* In2CuPd9 in P4/mmm, no. 123, neutral vacancy on the indium sublattice, 24-atom supercell, referenced to the pure elements: PBEsol formation energy 3.45 eV